First-principles data

InBNAs (space group No. 160) | GGA-PBEsol | cell volume per atom 15 Å³ per atom
TiPdPtTe3Se3 (space group No. 146) | vdW-DF3-opt2 (remark: doubtful: it relaxed to a cell whose proportions differ from the given one's by over 8%) | calculated VBM–CBM gap 0.0 eV
HfGa2 (space group P6/mmm) | r²SCAN | crystallographic density Dx 10.22 g/cm3 | nearest-neighbor distance averaged over all atoms 2.554 Å | a 4.072 Å | unit cell dimension c 3.597 Å | ⟨dNN⟩ (Ga site, 3-fold coordination) 2.351 Å
BeMn4Se2Te3 (space group No. 8), keeping the BeCd4Se2Te3 lattice | HSE | nearest-neighbor distance averaged over all atoms 2.578 Å | ⟨dNN⟩ (Mn site, 4-fold coordination) 2.740 Å
WIr5 (space group Cmmm) | r²SCAN | cell volume per atom 14 Å³ per atom
SrZn2F6 (space group No. 162) | PET-MAD-S 1.6 (machine-learned potential) | lowest zone-center optical phonon frequency (negative if imaginary) 99.40 cm⁻¹
ordered NaMgP0.5Sb0.5 (space group No. 99) | GGA-PBEsol | lowest zone-center optical phonon frequency (negative if imaginary) 71.28 cm⁻¹
BaFeCoP2 (space group No. 119) | rMS-RPBEl | density of electronic states g(E) within roughly 0.2 eV on either side of the Fermi level 0.362 states/eV per atom
ordered InAs0.4Sb0.6 (space group No. 44), -4.5% (001) biaxial strain | GGA-PBEsol (remark: without LO-TO splitting) | top zone-centre optical mode 220 cm⁻¹
Mg5ZnTeS2Se3 (space group No. 1) | PET-OMat-S+D3(BJ) (machine-learned potential) | transverse acoustic velocity vT in polycrystalline form 2.196 km s⁻¹ | elastic Debye temperature θD 251.6 K
CsLaTl2I6 (space group No. 146) | WC (remark: without LO-TO splitting) | top zone-centre optical mode 134 cm⁻¹
NbWV4 (space group F-43m) | r²SCAN | crystallographic density Dx 9.135 g/cm3 | nearest-neighbor distance averaged over all atoms 2.633 Å | a 7.043 Å | ⟨dNN⟩ (Nb site, 16-fold coordination) 2.952 Å